4H-silicon carbide (P6_3mc, hexagonal), vanadium dopant on a silicon site, 4H polytype, quasi-cubic (k) Si site, charge +1, no free-carrier scattering, 1e20 defects/cm³, averaged over directions
functional: PBEsol (partly with r2SCAN force constants) + T-matrix and Boltzmann transport
remark: the same calculation in r2SCAN missed its lab check on dopants that give free carriers; the defect's scattering is probably a little low; from a small supercell, whose images affect the defect strongly
κ_lat at 300 K with boundary scattering (L = 20 nm): 25.3 W/(m K)
κ_lat at 300 K with boundary scattering (L = 100 nm): 56.3 W/(m K)
κ_lat at 300 K with boundary scattering (L = 1000 nm): 115 W/(m K)